{"formula": "TaGa", "sg": "P4/mmm", "case": "(101) surface", "xc": "r²SCAN", "work function [eV]": 4.72}
{"formula": "SrLaNi₈B₂ (101̄1)", "sg": "No. 191", "case": "spin-paired calculation", "xc": "GGA-PBEsol", "work function [eV]": 3.40}
{"formula": "Si₂Te₃ (0001)", "sg": "No. 162", "xc": "r²SCAN+rVV10", "work function [eV]": 4.72}
{"formula": "PdIn₂ (211)", "sg": "No. 225", "xc": "r²SCAN+rVV10", "work function [eV]": 4.10}
{"formula": "Cu₅Au₄Al (122)", "sg": "No. 2", "xc": "r²SCAN", "work function [eV]": 4.94}
{"formula": "LiAg₄Sb (131)", "sg": "No. 65", "xc": "r²SCAN", "work function [eV]": 4.35}
{"formula": "Ca₂MgCu₂ (201̄)", "sg": "No. 15", "xc": "r²SCAN", "work function [eV]": 3.12}
{"formula": "Sc₃Ir₅Si₂ (110)", "sg": "No. 127", "xc": "r²SCAN+rVV10", "work function [eV]": 3.57}
{"formula": "CaPt₄Ga₂ (101)", "sg": "No. 136", "xc": "r²SCAN", "work function [eV]": 3.78}
{"formula": "CeRhSi3", "sg": "I4mm", "case": "(100) surface", "xc": "r²SCAN", "work function [eV]": 3.89}
{"formula": "La₂In₃Sn₃ (011)", "sg": "No. 47", "xc": "r²SCAN", "work function [eV]": 3.73}
{"formula": "YMg2Si2", "sg": "P-3m1", "case": "(10-13) surface", "xc": "r²SCAN", "work function [eV]": 3.87}